Simulation summary

RS-DDH predicts that CsBeBr3 (R3m) has a calculated largest gap near E_F of 7.100 eV and a calculated HOMO-LUMO gap of 7.100 eV.